DFT results

Compound; Symmetry; System; Functional; Remark; Result
ordered Ba₀.₅Sr₀.₅Al₀.₅Ga₁.₅O₄; P3, no. 143; -; GGA-PBEsol; doubtful; orientationally averaged effective hole mass (harmonic average) 1.984 m0
SnCu₂BeTe₄; I-4, no. 82; -0.8% axial strain in the [100] direction; GGA-PBEsol; -; atomic volume 26.3 Å3/atom